{"formula": "CaAgAu2Al2", "sg": "P-3m1", "xc": "r²SCAN", "reflectivity at 450 nm [%]": 53, "reflectivity at 550 nm [%]": 64, "reflectivity at 633 nm [%]": 66, "reflectivity at 650 nm [%]": 66}
{"formula": "monoclinic MoRu", "sg": "C2/m, #12", "xc": "r²SCAN", "formation energy from the elements [eV per atom]": 0.1}
{"formula": "monoclinic Ta5Ru", "sg": "C2/m, #12", "xc": "r²SCAN", "perceptual lightness L*": 81, "CIELAB a*": 0.00, "CIELAB yellow-blue coordinate b*": 1, "CIELAB chroma": 1}
{"formula": "monoclinic Rb2Tl2PoO6", "sg": "C2/m, #12", "xc": "HSE", "calculated direct band gap [eV]": 3.00, "calculated energy gap including spin-orbit interaction [eV]": 2.59, "calculated minimum vertical band gap in the presence of SOC [eV]": 2.95}
{"formula": "MnPt9In2", "sg": "P4/mmm", "xc": "r²SCAN", "DOS at the Fermi level [per eV per atom]": 0.85}
{"formula": "monoclinic Sr2Pd", "sg": "C2/m, #12", "xc": "r2SCAN+rVV10", "unscreened Drude plasma energy [eV]": 2.61, "smallest eigenvalue of the unscreened plasma frequency tensor [eV]": 2.36, "energy of the lowest-lying plasmon [eV]": 6.11, "plasmonic quality factor −ε1/ε2 at 633 nm": 0.62, "absorptance averaged over the solar spectrum in the opaque limit [%]": 43, "daylight transmittance of a 10 nm film [%]": 49}
{"formula": "Li3BS3", "sg": "Pnma", "xc": "r²SCAN", "valence-band separation Ev1 − Ev2 [eV]": 0.00}
{"formula": "tetragonal Ca5Pd4Ag", "sg": "P4/mmm, #123", "xc": "r²SCAN", "Ca 3d partial density of states at the Fermi level per eV per Ca atom": 0.27, "Pd 4d partial density of states at the Fermi level per eV per Pd atom": 0.10, "Ag 4d partial density of states at the Fermi level per eV per Ag atom": 0.022}
{"formula": "half-Heusler HfRhAs", "xc": "r²SCAN", "distance to the convex hull [meV/atom]": 0.0, "cohesive energy Ec [eV per atom]": 5.96, "mass density [g/cm³]": 10.72, "formation energy per atom including spin-orbit coupling [eV per atom]": -1.071}
{"formula": "α-Ga4GeO8", "xc": "r²SCAN", "valence-band separation Ev1 − Ev2 [eV]": 0.22}
{"formula": "rhombohedral NaLiPb2Cl6", "sg": "R3, #146", "xc": "r2SCAN+rVV10", "calculated direct band gap [eV]": 4.58, "calculated energy gap including spin-orbit interaction [eV]": 3.50}
{"formula": "orthorhombic ZnGaAlO4", "sg": "Imma, #74", "xc": "r²SCAN", "Vzz at the Zn nucleus [×10²¹ V/m²]": 0.61, "asymmetry parameter of the electric field gradient at Zn": 0.57, "Zn NQCC (absolute value) [MHz]": 1.80, "frequency of the uppermost Zn NQR line [MHz]": 0.511, "Vzz at the Ga nucleus [×10²¹ V/m²]": -2.74, "asymmetry parameter of the electric field gradient at Ga": 0.53}